{"formula": "I-42d CuGaS2(101) on P-3m1 SnS2(0001)", "xc": "r²SCAN+rVV10 with HSE06 band edges", "valence band offset ΔEv (positive if lower in SnS2) [eV]": 1.41, "conduction band offset ΔEc (positive if lower in SnS2) [eV]": 1.31}
{"formula": "a-Sc0.7Zr0.3O1.65/gallium nitride", "xc": "r²SCAN with hybrid band edges", "remark": "a learned potential made the glass; this method failed a lab check: barrier for electrons", "conduction band offset ΔEc (positive if lower in GaN) [eV]": 1.584}